First-principles data

tetragonal Pt4Rh5 (I4/mmm, No. 139), (001) surface, 5.8-Å-thick slab | PBEsol (remark: doubtful) | average DOS within approximately ±0.2 eV of the Fermi level: 1.802 states/eV per atom
monoclinic VHfO4 (P2/c, No. 13), (010) surface, 15.3-Å-thick slab | PBEsol | average DOS within approximately ±0.2 eV of the Fermi level: 0.428 states/eV per atom | spin polarization ratio near the Fermi energy: 99.93 % | largest local spin magnetic moment μ_spin: 0.900 Bohr magnetons
orthorhombic CuIr2Sc3 (Cmmm, No. 65) | HSE06 | average DOS within approximately ±0.2 eV of the Fermi level: 0.437 states/eV per atom
rhombohedral Sc2PBi (R3m, No. 160), (11-20) surface, 5.6-Å-thick slab | r2SCAN | average DOS within approximately ±0.2 eV of the Fermi level: 0.696 states/eV per atom
Sc4IrCoNi2 (R-3m), (11-20) surface, 8.9 Å film | HSE06 | average DOS within approximately ±0.2 eV of the Fermi level: 0.463 states/eV per atom
monoclinic Zr2HfSTe5 (Cm, No. 8) | rev-vdW-DF2 | average DOS within approximately ±0.2 eV of the Fermi level: 0.266 states/eV per atom
hexagonal Sc4C2SbTe (P-6m2, No. 187), (11-20) surface, 3.4-Å-thick slab | r2SCAN+SOC (remark: doubtful) | average DOS within approximately ±0.2 eV of the Fermi level: 0.082 states/eV per atom
D023 zirconium trialuminide | r2SCAN | average DOS within approximately ±0.2 eV of the Fermi level: 0.251 states/eV per atom
tetragonal Nb4O5 (P4_2/nmc, No. 137), (001) surface, 9.6-Å-thick slab | r2SCAN | average DOS within approximately ±0.2 eV of the Fermi level: 0.348 states/eV per atom
cubic Rh6Fe2B (Fm-3m, No. 225), (111) surface, 17.9-Å-thick slab | r2SCAN | average DOS within approximately ±0.2 eV of the Fermi level: 0.715 states/eV per atom | spin polarization ratio near the Fermi energy: 9.54 % | largest local spin magnetic moment μ_spin: 3.571 Bohr magnetons
L12 TiIr3 (Pm-3m), (111) surface, 4.4 Å film | r2SCAN (remark: doubtful) | average DOS within approximately ±0.2 eV of the Fermi level: 0.655 states/eV per atom
orthorhombic Ni2CoTe2 (Ibam, No. 72), (010) surface, 15.5-Å-thick slab | HSE06 | average DOS within approximately ±0.2 eV of the Fermi level: 0.368 states/eV per atom
Nb6CN2, (10-10)-oriented film, ≈9-Å-thick layer with the outermost Nb substituted by Ta, indices in the ordered crystal's lattice basis | LDA | average DOS within approximately ±0.2 eV of the Fermi level: 0.670 states/eV per atom
trigonal TiWSiC3 (P3m1, No. 156) | HSE06 | average DOS within approximately ±0.2 eV of the Fermi level: 0.294 states/eV per atom
hexagonal ordered YTe0.5Se0.5 (P6_3/mmc, No. 194), (11-20) surface, 10.2-Å-thick slab | PBEsol | average DOS within approximately ±0.2 eV of the Fermi level: 0.616 states/eV per atom
cubic IrMnMoSi (F-43m, No. 216), (110) surface, 8.4-Å-thick slab | PBEsol (remark: doubtful) | average DOS within approximately ±0.2 eV of the Fermi level: 0.713 states/eV per atom | spin polarization ratio near the Fermi energy: 8.33 % | largest local spin magnetic moment μ_spin: 2.965 Bohr magnetons
tetragonal SnCuCa (P4/nmm, No. 129), (100) surface, 11.1-Å-thick slab | HSE06 | average DOS within approximately ±0.2 eV of the Fermi level: 0.250 states/eV per atom
monoclinic AuInAs2 (C2/m, No. 12), (010) surface, 5.5-Å-thick slab | PBEsol (remark: doubtful) | average DOS within approximately ±0.2 eV of the Fermi level: 0.366 states/eV per atom
tetragonal TiHfGe (I4/mmm, No. 139), (001) surface, 7.4-Å-thick slab | HSE06 | average DOS within approximately ±0.2 eV of the Fermi level: 0.644 states/eV per atom
YbCu2Si2, (100) film, about 8 Å thick, with Ag for the outermost Cu | HSE06 | average DOS within approximately ±0.2 eV of the Fermi level: 0.354 states/eV per atom
tetragonal Al3Au4 (I4/mmm, No. 139) | r2SCAN+SOC | average DOS within approximately ±0.2 eV of the Fermi level: 0.123 states/eV per atom
SrAg5Se4 (Immm) | HSE06 | average DOS within approximately ±0.2 eV of the Fermi level: 0.389 states/eV per atom
orthorhombic SnNbTi2 (Cmcm, No. 63), (001) surface, 9.4-Å-thick slab | r2SCAN | average DOS within approximately ±0.2 eV of the Fermi level: 1.040 states/eV per atom
tetragonal Pd5Fe4 (I4/mmm, No. 139) | r2SCAN | average DOS within approximately ±0.2 eV of the Fermi level: 0.881 states/eV per atom | spin polarization ratio near the Fermi energy: -70.16 % | largest local spin magnetic moment μ_spin: 3.313 Bohr magnetons